Simulation summary

Li4TaNbV2S8 (space group Imm2) / BLYP (remark: doubtful: it includes the strain energy of another functional's geometry) / ΔE_mix vs. P-6m2 Li2NbVS4 and P-6m2 Li2TaVS4: -0.946 meV/atom